| formula | space group | system | method | room-temperature linewidth of the acceptor emission band [eV] |
|---|---|---|---|---|
| Ag2ZnIn2S5 | Cm | Cu_Zn | the study of a defect (r2SCAN, along one configuration coordinate) | 0.19 |
| CuCdGaS3 | Cm | Ag_Cd | the study of a defect (r2SCAN, along one configuration coordinate) | 0.15 |
| Cu2HgIn2S5 | Cm | Au_Hg | the study of a defect (r2SCAN, along one configuration coordinate) | 0.16 |
| W3MoSe8 | P-6m2 | Ta_W | the study of a defect (r2SCAN+rVV10, along one configuration coordinate) | 0.05 |
| Cu2CdGeTe3Se | Cm | Ni_Cu | the study of a defect (r2SCAN+rVV10, along one configuration coordinate) | 0.15 |
| Cu2Al2Se3S | C2 | As_Se | the study of a defect (r2SCAN, along one configuration coordinate) | 0.20 |
| CsRe6Se8I3 | P21/c | As on Se's site | the study of a defect (r2SCAN+rVV10, along one configuration coordinate) | 0.17 |
| HgCd3S4 | P-43m | P_S | the study of a defect (r2SCAN+rVV10, along one configuration coordinate) | 0.29 |
| Cu10Hg3Zn2Sn5S20 | C2 | Ni_Cu | the study of a defect (r2SCAN, along one configuration coordinate) | 0.14 |